Compound  System  Functional  Remark  Result
4H-SiC  carbon-site chlorine adjacent to silicon-site vanadium, energetically preferred configuration in each charge state  HSE06  the spin is unsure; not checked against measurements  lowest diagonal component of the elastic dipole tensor in its principal axes, for charge state +1 and a Fermi level at the valence band edge (positive if it swells the crystal) 9.7 eV; P2 (principal elastic dipole components ordered P1 ≤ P2 ≤ P3, positive = expansive), q = +1, EF = E_VBM 26.9 eV; largest principal value of the elastic dipole tensor in charge state +1 with the Fermi level at the VBM (positive for lattice expansion) 28.7 eV
theta-Al2O3  tin interstitial defect (Sn_i), in the energetically most favorable arrangement on its migration route  PBEsol  a rival form or path lies close; not checked against measurements  P_min (q = 0), lowest principal value of the elastic dipole tensor Pij (P > 0 for expansion) 16.7 eV; middle principal value of the elastic dipole tensor Pij at q = 0 (positive = expands the crystal) 31.3 eV; maximum eigenvalue of the elastic dipole tensor Pij for q = 0 (positive = expansive) 51.6 eV